Calculated properties

DFT (PBEsol) gives the band of the symmetric C-H stretch of CH3 bonded to Hf (one mode per cell) at the reacting site after the step O-H* + HfCp2Me2 → O-Hf(C5H5)2Me* + CH4 on α-cristobalite SiO2(101) surface with 4.9 single silanol groups per nm² (1.6 nm² supercell) (remark: such values missed their lab check in r2SCAN+rVV10; the product may have lower forms) a harmonic wavenumber of 2909 cm-1.

r²SCAN-D4/SMD//B3LYP-D4 gives the Si(NH2)2F-NHSiH3 + NH4⁺/HF2⁻ reaction in water (Si–N cleavage, silicon nitride cluster model) (3 extra explicit H2O, [preassociated etchant] = 1 M, associative mechanism) (remark: this method missed its lab check) a Gibbs energy of the reactant complex relative to the separated reactants (25 °C) of 12.7 kJ/mol, a Gibbs energy of the first intermediate relative to the separated reactants (adduct, 25 °C) of -36.9 kJ/mol, a Gibbs energy of the second intermediate relative to the separated reactants (adduct, 25 °C) of -30.8 kJ/mol, a Gibbs energy of the third transition state relative to the separated reactants (Si-O forms, 25 °C) of -13.0 kJ/mol and a Gibbs energy of the third intermediate relative to the separated reactants (adduct, 25 °C) of -61.5 kJ/mol.

HSE06 hybrid DFT predicts that Ir_i in 4H-SiC (4H polytype, charge 0, spin 1/2, about C1 symmetry, nucleus: Si with 4 C at 1.80 to 1.89 Å, 5.38 Å from the atom with the most spin) has a net spin on the atom (in its Voronoi cell) of 0.006 electrons, a net s spin on the atom (in its PAW sphere) of 0.002 electrons, a net p spin on the atom (in its PAW sphere) of 0.003 electrons and a net d spin on the atom (in its PAW sphere) of 0.001 electrons.

PBEsol ΔSCF on r²SCAN+rVV10 geometries predicts that a C atom (in CHO2; bonded to H and 2 O) of reacted HCOOH (split into CHO2 (on Sn) and H (on O)) on bare rutile-phase SnO2 (110) substrate (adsorbed at a surface density of 0.78 × 10¹⁴ per cm²) (remark: its lab check passed, but had no case like this; other products may be lower; less sure, as electrons probably drifted into a level that the hole pulls down) has a core-level C 1s binding energy (from the vacuum level of the adsorbate-free surface, calibrated to one measured line) of 294.92 eV.